Formula & Space group & Case & Functional & Computed band gap [eV] & experiment \\
\hline
AlB2-type HfB2 & P6/mmm & +1.5% uniaxial strain along [11-20] & TPSS & 0.00 & unstrained HfB2 (P6/mmm): band gap 0 eV (a metal, no gap) \\
orthorhombic Cu$_{2}$PbSeTe$_{2}$ & Cmc2$_{1}$ & - & HISS & 0.00 & - \\
tetragonal MgNa$_{2}$Se$_{4}$Sn & I-4 & - & r2SCAN & 2.27 & - \\
Hg4SiGe3Te4 & P3m1 & -2.25% biaxial strain in the (0001) plane, other dimensions held & HSE06 & 0.00 & - \\
WMoSi & Pmmn & - & optB88-vdW & 0.00 & - \\
hexagonal LaSr & P-6m2 & - & HSE06 & 0.00 & - \\
monoclinic CoFeHfMn$_{2}$Si$_{4}$Zr & P2 & - & WC & 0.00 & - \\
tetragonal AlGaN$_{4}$Sc$_{2}$ & I-4 & - & r2SCAN & 3.18 & - \\
orthorhombic Pt$_{5}$V & Cmmm & - & LAK & 0.00 & - \\
trigonal CuLuSSe & P3m1 & - & HSE03 & 2.08 & - \\
tetragonal Al$_{2}$InP$_{3}$ & I-4m2 & (001) in-plane biaxial strain of +2%, no out-of-plane cell relaxation & HSE06 & 2.34 & - \\
orthorhombic Ca$_{2}$HgRh$_{2}$ & Immm & - & BLYP & 0.00 & - \\
tetragonal AuInPd$_{2}$ & P4/mmm & - & HSE06 & 0.00 & - \\
CdI2-type Te$_{2}$V & - & applied [1-100]–[11-20] shear of +4.5% & HSE06+D3(BJ) & 0.00 & - \\
triclinic Ag$_{4}$Cs$_{3}$KO$_{4}$ & P1 & - & evGW@r2SCAN & 3.30 & - \\
Ca2AuAg & Fm-3m & - & vdW-DF2 & 0.00 & - \\
monoclinic Ga$_{3}$In$_{3}$P$_{4}$Sb$_{2}$ & Cm & (001) biaxial strain, ε = -1.6% & HSE06 & 0.75 & - \\
trigonal KSTl & P3m1 & - & HSE06 & 2.25 & - \\
trigonal As$_{2}$BiSc$_{3}$ & P-3m1 & - & HISS & 0.00 & - \\
trigonal Hf$_{3}$PtS$_{3}$Se$_{5}$ & P3m1 & (0001) in-plane biaxial strain of +2%, no out-of-plane cell relaxation & rVV10 & 0.30 & - \\
wurtzite AsB & P6$_{3}$mc & (10-10) biaxial strain, ε = -0.5% & HSE06 & 1.72 & unstrained AsB (zincblende, F-43m): band gap 1.82 eV \\
tetragonal HfIn$_{3}$Sc$_{2}$ & P4/mmm & - & vdW-DF3-opt1 & 0.00 & - \\
tetragonal LiNaO$_{4}$Te & I-4 & +1.6% uniaxial strain parallel to [110] & B3LYP & 4.88 & - \\
hexagonal At$_{2}$HSc & P6$_{3}$/mmc & using the YHAt$_{2}$ cell parameters & DSH & 3.12 & - \\
rhombohedral Br$_{6}$Tl$_{2}$Zr & R-3 & - & HSE06 & 3.55 & - \\
orthorhombic NbRu$_{2}$Ta$_{2}$W & Cmmm & -3% uniaxial strain parallel to [001] & r2SCAN & 0.00 & - \\
RaB2H6 & R3m & - & DD-RSH-CAM & 6.36 & - \\
tetragonal InN$_{4}$Sc$_{2}$Y & P4mm & (001) in-plane biaxial strain of +2.25%, no out-of-plane cell relaxation & HSE06 & 1.50 & - \\
monoclinic Hg$_{3}$Mg$_{2}$Se$_{3}$SnTe$_{3}$ & Cm & - & HSE06 & 1.28 & - \\
Ga2Al3 & R-3m & - & r2SCAN & 0.00 & - \\
tetragonal Au$_{2}$PtZn & I-4m2 & - & HSE06 & 0.00 & - \\
tetragonal Al$_{3}$Fe$_{2}$ & I4/mmm & - & LDA+SOC & 0.00 & - \\